compound  space group  case  theory  remark  result
TiNbRu₂(110)  #123  film 6.6 angstroms in thickness  GGA-PBE  -  mean distance to the closest neighbouring atom 2.653 Å; slab thickness between the outermost nuclei 4.562 Å; minimum nearest-neighbour distance 2.598 Å
Al₄AsSb₃  #8  -  SevenNet-0 (machine-learned potential)  without LO-TO splitting  highest optical phonon frequency at Γ 306 cm⁻¹